| crystal | case | theory | remark | result |
|---|---|---|---|---|
| aq. H2O2 oxidation of Ge(OH)3-SnH3 (Ge-Sn bond, GeSn cluster model) | explicit solvation by 3 extra waters, 1 molar etchant, oxidation in more than one elementary step | ωB97M-V/SMD//B3LYP-D4 | this method missed its lab check; probably too high, as this functional overestimates saddles with a long O-O bond | Gibbs energy of the second transition state relative to the separated reactants (Sn-O forms, Ge-Sn breaks, O-O breaks and 2 H transfers, 25 °C) 129.2 kJ/mol |
| the aqueous cleavage of the Si-O bond of SiF3-OSi(OH)3 (a cluster model of SiO2) by water (helped by H2PO4⁻) | 3 further explicit waters, etchant at 1 mol/L, associative path | LC-ωPBE-D3(BJ)/SMD//B3LYP-D4 | this method missed its lab check; in ωB97M-V/SMD it lies below a neighboring minimum, so is no barrier from that side | relative Gibbs energy of TS2 (hydrogen transfer, 25 °C, separated reactants as zero) -17.9 kJ mol⁻¹; Gibbs energy ΔG of transition state 3 (hydrogen transfer step) with respect to infinitely separated reactants at 25 °C 10.0 kJ mol⁻¹ |
| aqueous cleavage of the Si-O bond of Si(OH)3-OSO2OH (a cluster model of SiO2 in sulfuric acid) by H3PO4 | with 3 extra explicit water molecules and 1 M etchant, via an associative route | PBE0-D3(BJ)/SMD//B3LYP-D4 | this method missed its lab check; in ωB97M-V/SMD it lies below a neighboring minimum, so is no barrier from that side | free energy of the second transition state (Si–O bond breaking and hydrogen transfer) with respect to the isolated reactants at 25 °C -8.0 kJ mol⁻¹ |
| breaking of the Si-N bond in a cluster model of SiCN, Si(CH3)(NH2)2-NHSiH3, by HF with H3O⁺ participation in the aqueous phase | 3 more waters included explicitly, 1 mol dm⁻³ etchant with its components already associated, proceeds associatively | ωB97M-V/SMD//B3LYP-D4 | this method missed its lab check; in ωB97M-V/SMD it lies below a neighboring minimum, so is no barrier from that side | Gibbs free energy of TS2 (2 H transfers) relative to the separated reactants at 25 °C -55.9 kJ mol⁻¹; Gibbs energy ΔG of transition state 3 (hydrogen transfer step) with respect to infinitely separated reactants at 25 °C -54.0 kJ mol⁻¹ |
| reaction SiF3-OSi(OH)3 + HO2⁻ (aq, Si-O cleavage, anion O-O bond kept, SiO2 cluster model) | with 3 extra explicit water molecules and 1 M etchant, via an associative route | ωB97M-V/SMD//B3LYP-D4 | this method missed its lab check; in ωB97M-V/SMD it lies below a neighboring minimum, so is no barrier from that side | relative Gibbs energy of TS2 (hydrogen transfer, 25 °C, separated reactants as zero) -21.0 kJ mol⁻¹ |
| Si-N bond breaking by HF(aq) in a cluster model of polysilazane or H-rich silicon nitride (SiH(NH2)2-NHSiH3) | with 3 extra explicit water molecules and 1 M etchant, via an associative route | ωB97M-V/SMD//B3LYP-D4 | this method missed its lab check; in ωB97M-V/SMD it lies below a neighboring minimum, so is no barrier from that side | relative Gibbs energy of TS2 (hydrogen transfer, 25 °C, separated reactants as zero) -8.6 kJ mol⁻¹; Gibbs free energy of the fourth transition state (H transfer) relative to the separated reactants at 25 °C -29.3 kJ mol⁻¹ |
| aqueous cleavage of the Si-F bond of Si(OH)3-F by water (helped by F⁻) | with 3 extra explicit water molecules and 1 M etchant, via an associative route | PBE0-D3(BJ)/SMD//B3LYP-D4 | this method missed its lab check; the vibrations don't confirm a saddle | relative Gibbs energy of TS2 (hydrogen transfer, 25 °C, separated reactants as zero) 34.2 kJ mol⁻¹ |
| H3O⁺-mediated Ge–O bond hydrolysis in GeH2(SiH3)–OH (SiGe cluster model) in aqueous solution | with 3 extra explicit water molecules and 1 M etchant, via an associative route | r²SCAN-D4/SMD//B3LYP-D4 | this method missed its lab check; no saddle was found, so a constrained structure stands in for it | ΔG_TS2 relative to the free reactants (Ge-O breaking, T = 25 °C) 31.7 kJ mol⁻¹ |
| the aqueous cleavage of the Ge-Ge bond of GeH2(OH)-GeH3 (a cluster model of germanium) by water | 3 further explicit waters, in pure water, direct path with no adduct | LC-ωPBE-D3(BJ)/SMD//B3LYP-D4 | this method missed its lab check; in ωB97M-V/SMD it lies below a neighboring minimum, so is no barrier from that side | relative Gibbs energy of TS2 (hydrogen transfer, 25 °C, separated reactants as zero) 136.2 kJ mol⁻¹ |
| aqueous cleavage of the Si-O bond of Si-OH at a corner of the cube Si8O12, whose other corners bear H (a cluster model of SiO2) by HF with H3O⁺ | 3 more waters included explicitly, 1 mol dm⁻³ etchant with its components already associated, proceeds associatively | PBE0-D3(BJ)/SMD//B3LYP-D4 | this method missed its lab check; in ωB97M-V/SMD it lies below a neighboring minimum, so is no barrier from that side | relative Gibbs energy of TS2 (hydrogen transfer, 25 °C, separated reactants as zero) 44.9 kJ mol⁻¹ |
| aqueous cleavage of the Si-N bond of Si(NH2)2F-NHSiH3 (a cluster model of silicon nitride) by water (helped by acetic acid) | with 3 extra explicit water molecules and 1 M etchant, via an associative route | r²SCAN-D4/SMD//B3LYP-D4 | this method missed its lab check; in ωB97M-V/SMD it lies below a neighboring minimum, so is no barrier from that side | relative Gibbs energy of TS2 (hydrogen transfer, 25 °C, separated reactants as zero) -15.1 kJ mol⁻¹ |
| cleavage of the Si-N bond in Si(OH)3-NHSiH3 (Si3N4 cluster model) by aqueous HF in the presence of H3PO4 | 3 more waters included explicitly, 1 mol dm⁻³ etchant with its components already associated, proceeds associatively | ωB97M-V/C-PCM//B3LYP-D4 | this method missed its lab check; in ωB97M-V/SMD it lies below a neighboring minimum, so is no barrier from that side | ΔG_TS2 relative to the free reactants (Si-N breaking, T = 25 °C) -6.0 kJ mol⁻¹ |